Calculated properties

| Crystal | Space group | System | Functional | Remark | Result |
|---|---|---|---|---|---|
| tetragonal TiSrO$_3$ | I4/mcm, tetragonal | Ag$_{Ti}$, charge -1, spin 1, about C1 symmetry, nucleus: Ti with 6 O at 1.88 to 2.05 Å, 3.93 Å from the atom with the most spin, mean of 2 alike | r²SCAN on HSE06 geometries | not checked against measurements; some of the distortion may be the host's own | C$_Q$(⁴⁷Ti) -21.6 MHz |
| MgO | - | nearest-neighbor Vac$_{Mg}$–Ti$_{Mg}$ pair, charge -2, spin 1, about C2v symmetry, nucleus: Ti with 6 O at 2.09 to 2.21 Å, part of the defect and with the most spin | DD-PBE0 on HSE06 geometries | not checked against measurements | C$_Q$(⁴⁷Ti) -36.8 MHz |
| monoclinic HfO$_2$ | P2$_1$/c, monoclinic | nearest-neighbor Ti$_{Hf}$–Al$_{Hf}$ pair, charge 0, spin 1/2, about C1 symmetry, nucleus: Ti with 7 O at 1.89 to 2.31 Å, part of the defect, 2.24 Å from the atom with the most spin | DD-PBE0 on HSE06 geometries | not checked against measurements; a lower, rearranged state exists | C$_Q$(⁴⁷Ti) 42.3 MHz |
| anatase (TiO$_2$) | - | nearest-neighbor N$_{O}$–N$_{O}$ pair, charge -1, spin 1/2, about C1 symmetry, nucleus: Ti with 5 O at 1.92 to 2.00 Å and 1 N at 1.97 Å, 1.97 Å from the atom with the most spin | HSE06 | this charge is never the stable one; the sign means little, as η is near 1 | C$_Q$(⁴⁷Ti) -14.2 MHz; quadrupole asymmetry parameter 0.95 |